{"formula": "tetragonal Bi3MgPd4Sr2", "sg": "P-4m2", "xc": "r2SCAN+rVV10", "formation energy from the elements [eV atom⁻¹]": -0.66}
{"formula": "C14 Os2Tm", "xc": "r²SCAN", "remark": "4f levels left out", "bandgap calculated with spin–orbit coupling (SOC) [eV]": 0.00}
{"formula": "RbKFe2S4", "sg": "C2", "xc": "r2SCAN+rVV10", "electron DOS effective mass [m_e]": 5.0, "300 K effective density of conduction-band states N_C [cm⁻³]": 2.8e+20, "CB1–CB2 separation within the CBM spin channel [eV]": 0.04, "energy offset to the CBM of the other spin channel [eV]": 0.00, "hole effective mass m_p* [m_e]": 1.3, "m*_DOS,h [m_e]": 1.8}
{"formula": "trigonal O2Sc2Se", "sg": "P-3m1", "xc": "r²SCAN", "formation energy from the elements [eV atom⁻¹]": -3.22}